{"compound": "Zr2TiIr2RhIn3", "space_group": "Amm2", "method": "DFT-LDA", "remark": "doubtful: the average over energy may be far from the value at the Fermi level itself, and can even change the other way", "electronic DOS in a window of about ±0.4 eV centered on the Fermi energy [states/eV per atom]": 0.580}
{"compound": "GeSiTa₂V₂", "space_group": "No. 99", "method": "HSE06 hybrid DFT", "electronic DOS in a window of about ±0.4 eV centered on the Fermi energy [states/eV per atom]": 0.397}
{"compound": "intermetallic La₅Pt₂Sn", "space_group": "No. 69", "method": "DFT (PBEsol)", "electronic DOS in a window of about ±0.4 eV centered on the Fermi energy [states/eV per atom]": 1.091}
{"compound": "intermetallic TaWMo₁₄", "space_group": "No. 123", "system": "Nb-for-Mo substitution (site 3 of 5), 1/28 substitution", "method": "DFT (PBEsol)", "electronic DOS in a window of about ±0.4 eV centered on the Fermi energy [states/eV per atom]": 0.558}
{"compound": "Au₃La₆Pd₉Sb₁₀Si₂", "space_group": "No. 3", "system": "widely separated impurity pair", "method": "HSE06 hybrid DFT", "electronic DOS in a window of about ±0.4 eV centered on the Fermi energy [states/eV per atom]": 0.276}
{"compound": "W2TiMoSe8", "space_group": "Pmm2", "system": "Te substituting for Se (next to 1 Ti and 2 W), 1 in 16", "method": "rVV10", "remark": "doubtful: the average over energy may be far from the value at the Fermi level itself, and can even change the other way", "electronic DOS in a window of about ±0.4 eV centered on the Fermi energy [states/eV per atom]": 0.366}
{"compound": "Ti2MoC2Si", "space_group": "P-6m2", "system": "N substituting for C (next to 3 Mo and 3 Ti), 1 in 16", "method": "r2SCAN+D3(BJ)-ATM", "electronic DOS in a window of about ±0.4 eV centered on the Fermi energy [states/eV per atom]": 0.396}
{"compound": "C₅OZr₆", "space_group": "No. 12", "system": "neutral vacant C site (site 2 of 3), 36-site supercell", "method": "r2SCAN+SOC", "electronic DOS in a window of about ±0.4 eV centered on the Fermi energy [states/eV per atom]": 0.221}
{"compound": "CaGe₂P₂", "space_group": "No. 166", "system": "neutral Ge self-interstitial, 35-site supercell", "method": "HSE06 hybrid DFT", "electronic DOS in a window of about ±0.4 eV centered on the Fermi energy [states/eV per atom]": 0.140}
{"compound": "Nb₃WV₂C₆ (niobium tungsten vanadium carbide)", "space_group": "No. 6", "method": "HISS", "electronic DOS in a window of about ±0.4 eV centered on the Fermi energy [states/eV per atom]": 0.324}
{"compound": "Pt5Pd3", "space_group": "P4/mmm", "system": "neutral Pt vacancy (site 2 of 3), 32-atom cell", "method": "r2SCAN meta-GGA", "electronic DOS in a window of about ±0.4 eV centered on the Fermi energy [states/eV per atom]": 1.446}
{"compound": "Nb₅Te₄ (niobium telluride)", "space_group": "No. 87", "system": "Al-for-Nb substitution (7-fold site), 10% Al doping", "method": "OFR2", "electronic DOS in a window of about ±0.4 eV centered on the Fermi energy [states/eV per atom]": 0.456}
{"compound": "intermetallic PdAg₅", "space_group": "No. 65", "system": "Co-for-Pd substitution, 1/6 substitution", "method": "DFT (PBEsol)", "electronic DOS in a window of about ±0.4 eV centered on the Fermi energy [states/eV per atom]": 0.363, "near-E_F spin polarization [%]": -22.61, "net magnetic moment of the simulation cell (spin only) [μ_B]": 1.594, "largest atomic spin magnetic moment [μ_B]": 1.727}
{"compound": "Hf4Ru7Si6", "space_group": "Im-3m", "system": "neutral Hf vacancy, 34-atom cell", "method": "vdW-DF2", "electronic DOS in a window of about ±0.4 eV centered on the Fermi energy [states/eV per atom]": 0.747}
{"compound": "AgAuAl2", "space_group": "P-1", "method": "r2SCAN meta-GGA", "electronic DOS in a window of about ±0.4 eV centered on the Fermi energy [states/eV per atom]": 0.204}
{"compound": "NbPtSi (niobium platinum silicide)", "space_group": "No. 62", "method": "OFR2", "electronic DOS in a window of about ±0.4 eV centered on the Fermi energy [states/eV per atom]": 0.560}
{"compound": "Zr₅Te₄ (zirconium telluride)", "space_group": "No. 87", "system": "Na-for-Zr substitution (12-fold site), 1/15 substitution", "method": "r2SCAN meta-GGA", "electronic DOS in a window of about ±0.4 eV centered on the Fermi energy [states/eV per atom]": 0.596}
{"compound": "A15 Nb3Pt", "space_group": "Pm-3n", "system": "Mg substituting for Pt, 1 in 8", "method": "optB88-vdW", "electronic DOS in a window of about ±0.4 eV centered on the Fermi energy [states/eV per atom]": 1.038}
{"compound": "Hf3Zr3In", "space_group": "P63/m", "system": "Pb substituting for In, 1 in 4", "method": "DFT (PBEsol)", "electronic DOS in a window of about ±0.4 eV centered on the Fermi energy [states/eV per atom]": 1.051}
{"compound": "intermetallic Mg₅La₆Ag", "space_group": "No. 65", "system": "neutral Ag-on-La antisite (14-fold site), 36-site supercell", "method": "HSE12s", "electronic DOS in a window of about ±0.4 eV centered on the Fermi energy [states/eV per atom]": 0.899}
{"compound": "WMn₂Si (tungsten manganese silicide)", "space_group": "No. 225", "method": "BEEF-vdW", "electronic DOS in a window of about ±0.4 eV centered on the Fermi energy [states/eV per atom]": 0.480}
{"compound": "intermetallic CaZn₂GaAl", "space_group": "No. 119", "system": "In-for-Zn substitution, 1/10 substitution", "method": "optB88-vdW", "electronic DOS in a window of about ±0.4 eV centered on the Fermi energy [states/eV per atom]": 0.326}
{"compound": "N₂OSnTi₄", "space_group": "No. 187", "method": "r2SCAN+SOC", "electronic DOS in a window of about ±0.4 eV centered on the Fermi energy [states/eV per atom]": 0.514}
{"compound": "Ba₃SnN (barium tin nitride)", "space_group": "No. 194", "system": "neutral vacant N site, 30-site supercell", "method": "HSE06 hybrid DFT", "electronic DOS in a window of about ±0.4 eV centered on the Fermi energy [states/eV per atom]": 0.633}